Hf5IrGa2 (I4/mmm) | MACE-MPA-0 (machine-learned potential) | formation energy from the elements: -0.39 eV atom⁻¹
Y3FeIn (Pm-3m) | PET-OMat-S (machine-learned potential) | formation energy from the elements: -0.05 eV atom⁻¹
Ti4RuPd (P4/mmm) | DFT-r2SCAN | formation energy from the elements: -0.52 eV atom⁻¹
HgZn3S2Te2 (R3m) | DFT-PBEsol | formation energy from the elements: -0.42 eV atom⁻¹
Mn2CoInN (P4/mmm) | DFT-PBEsol | formation energy from the elements: -0.23 eV atom⁻¹
Ti3Ru2In3 (P-62m) | DFT-PBEsol | formation energy from the elements: -0.34 eV atom⁻¹
PbHgTe2 (Amm2) | PET-OMAD-S (machine-learned potential) (remark: doubtful: it includes the strain energy of another functional's geometry) | formation energy from the elements: -0.11 eV atom⁻¹
InGa4Al2Sb7 (R3m) | DFT-PBEsol | formation energy from the elements: -0.10 eV atom⁻¹
NiCoSi4 (R-3m) | DFT-r2SCAN | formation energy from the elements: -0.42 eV atom⁻¹
CsInTlBi (R3m) | MACE-MPA-0 (machine-learned potential) | formation energy from the elements: -0.18 eV atom⁻¹
InAlO3 (Pm-3m) | DFT-r2SCAN | formation energy from the elements: -2.14 eV atom⁻¹
Bi2SbTe3 (P-3m1) | DFT-r2SCAN (remark: doubtful: it includes the strain energy of another functional's geometry) | formation energy from the elements: -0.22 eV atom⁻¹
Fe7Co (Pmmm) | DFT-r2SCAN | formation energy from the elements: -0.07 eV atom⁻¹
Nb2RuIrO8 (Imm2) | MS1 | formation energy from the elements: -1.90 eV atom⁻¹
CuGe2P3 (Imm2) | DFT-HSE06 | formation energy from the elements: -0.13 eV atom⁻¹
Ta2CSeTe (P3m1) | BEEF-vdW | formation energy from the elements: -0.63 eV atom⁻¹
Cs3TiF6 (I4/mmm) | DFT-PBEsol | formation energy from the elements: -2.99 eV atom⁻¹
ScMn2Sn2 (I4/mmm) | MACE-MPA-0 (machine-learned potential) (remark: not the ground state) | formation energy from the elements: -0.09 eV atom⁻¹
Pd3CoPtNi7 (Pmm2) | DFT-HSE06 (remark: doubtful: it includes the strain energy of another functional's geometry) | formation energy from the elements: -0.20 eV atom⁻¹
Ni8Ga (I4/mmm) | r2SCAN+rVV10 | formation energy from the elements: -0.10 eV atom⁻¹
Ca2AlBiO6 (I4/m) | MS2 (remark: doubtful: it includes the strain energy of another functional's geometry) | formation energy from the elements: -2.42 eV atom⁻¹
Cd2Hg3S4Se (Imm2) | PBEsol+D3(BJ) (remark: doubtful: it includes the strain energy of another functional's geometry) | formation energy from the elements: -0.35 eV atom⁻¹
PdSnSe4 (C2/m), started as P-1 | r2SCAN+rVV10 | formation energy from the elements: -0.39 eV atom⁻¹
LiOsCl6 (R-3) | DFT (LDA) (remark: doubtful: it includes the strain energy of another functional's geometry) | formation energy from the elements: -0.89 eV atom⁻¹
V3AuN (Pm-3m) | SevenNet-0 (machine-learned potential) | formation energy from the elements: -0.58 eV atom⁻¹
Hf3NiC (Cmcm) | DFT-PBEsol | formation energy from the elements: -0.63 eV atom⁻¹
LaTlSeTe (P-6m2) | PET-OMat-S (machine-learned potential) | formation energy from the elements: -1.30 eV atom⁻¹
RuRh2CoAl4 (R-3m) | GAM | formation energy from the elements: -0.84 eV atom⁻¹
Sr2PbO2S2 (C2/m) | DFT-PBEsol | formation energy from the elements: -1.73 eV atom⁻¹
MgHgMn2Te4 (R3m) | DFT-PBEsol (remark: not the ground state) | formation energy from the elements: -0.16 eV atom⁻¹
AgAuCu3In (P-3m1), P-3m1 order with 0% unlike pairs | PET-OMat-S (machine-learned potential) | formation energy from the elements: 0.02 eV atom⁻¹
hafnium germanate (HfGeO4) (C2/m) | SCAN (remark: doubtful: it includes the strain energy of another functional's geometry) | formation energy from the elements: -2.77 eV atom⁻¹